Calculated properties

crystal & space group & system & method & remark & E − E$_{WZ}$ [meV per atom] \\
\hline
ZnO & P63/mmc & - & LDA (VWN) & doubtful: it includes the strain energy of another functional's geometry & 294.6 \\
gallium nitride & P6$_3$/mmc & input structure in space group P63/mmc & GFN1-xTB (tight binding) & - & 201.6 \\
zinc-blende cadmium sulphide & F$\bar{4}$3m & - & DFT-PBE & - & 1.21 \\
B1 aluminum nitride & - & - & DFT-r2SCAN & - & 165.6 \\